## orthorhombic Cd$_{2}$ZrO$_{4}$ [Pbam, No. 55]
GGA-PBEsol results
wavenumber of the lowest-lying optical phonon at the Brillouin zone centre (negative if imaginary): 59.64 1/cm
average ε$_{∞}$: 5.431
directionally averaged long-wavelength refractive index: 2.330

## tetragonal VRu$_{2}$Zn [P4/mmm, No. 123], -1.5% uniaxial strain along [110]
HSE03 results
wavenumber of the lowest-lying optical phonon at the Brillouin zone centre (negative if imaginary): 87.59 1/cm